Crystal, System, Method, Remark, Result
SiH₃Cl* dissociation into SiH₂Cl* and H* on the Si-terminated (112) surface of tetragonal MoSi₂ with 6.5 preadsorbed Br atoms per nm², A = 1.24 nm², r2SCAN+rVV10//rev-vdW-DF2, "not checked against measurements; the surface itself rearranges; the layer rearranges into a higher form than its reference, and a lower one may exist; the layer has a lower arrangement that the search missed", ΔE_rxn (species adsorbed separately) 0.01 eV
"In-Ga-Zn oxide (amorphous, 3:2:1 metal atomic ratio)", "O atom (bonded to 2 In, 1 Ga and 1 Zn; 3.98 Å from the defect) at interstitial H (charge +1; as a hydroxyl; nearest metals Ga at 2.2 Å, Ga at 2.4 Å, Zn at 2.5 Å, In at 3.0 Å and In at 3.0 Å)", LAK on r2SCAN geometries, such values missed their lab check; a learned potential made the glass, nuclear quadrupole coupling constant C_Q of ¹⁷O -2.35 MHz
"partially Br-substituted Ge(111):H (one H per top Ge atom, 7.2 H nm⁻² exchanged for Br)", "removal of one surface atom as GeBr(g), cell area 1.25 nm²", r2SCAN+rVV10, not checked against measurements; an upper bound, "removal energy at the easiest site found, with any ligands taken from the surface 4.72 eV"
amorphous gallium-zinc oxide (5:1 Ga:Zn), "O atom (bonded to 3 Ga; 2.97 Å from the defect) at an O vacancy holding one H (charge +1; as H on metal; the missing O was bonded to 3 Ga; nearest metals Ga at 1.9 Å, Ga at 2.0 Å, Ga at 2.3 Å, Ga at 3.4 Å and Ga at 3.4 Å)", DFT (r2SCAN), "not checked against measurements; a learned potential made the glass; without the cell's charged background, about 0.2 eV higher per unit of positive charge; with the core hole its sign may differ", "O 1s binding energy shift in the initial-state approximation, relative to the O mean in the pristine film 0.14 eV; O 1s binding energy shift in the initial-state approximation, relative to the same atom without the defect -0.11 eV"
gaseous TeBr4, name: tellurium tetrabromide, binary-encounter-Bethe (BEB) theory on G0W0 levels//ωB97X-D3(BJ), this method missed its lab check, maximum of the total ionization cross section σ_ion(E) for electron collisions 22.5 Å²
clean β-Si₃N₄(0001) surface, "C atom (in C12H9Co2O6; bonded to 2 C and 2 Co) of reacted dicobalt hexacarbonyl tert-butylacetylene (split into C12H9Co2O6 (on N and Si) and H (on N)), coverage = 0.67/nm2", r2SCAN ΔSCF on r2SCAN+rVV10 geometries, "not checked against measurements; the surface is metastable, as it has a lower form; other products may be lower", core-level C 1s binding-energy shift (relative to C bonded to 2 C and 2 Co in gaseous CCTBA) -0.86 eV; initial-state part of the C 1s shift (relative to C bonded to 2 C and 2 Co in gaseous CCTBA) 0.32 eV; final-state (screening) part of the C 1s shift (relative to C bonded to 2 C and 2 Co in gaseous CCTBA) -1.18 eV
wurtzite BeO, Pt_{Be} defect, G0W0 from r2SCAN + r2SCAN relaxation energies, "spin-orbit coupling matters here, and is left out; less sure for a partly filled d or f shell; an unsure finite-size correction; the host's gap may be too narrow; not converged with the cell's size; not checked against measurements", (2−/4−) transition level above the valence band 9.26 eV
beta-SiC, "N_{C}–V_{Si} center, most stable geometry for each charge state", DFT (r2SCAN), the spin is unsure; one charge would lose its carrier to a band; not checked against measurements, (+/0) donor level above the valence band -0.11 eV; pressure coefficient of ε(+1/0) − EV 0 meV/GPa; ∂(E_CBM − ε(+1/0))/∂P -3 meV/GPa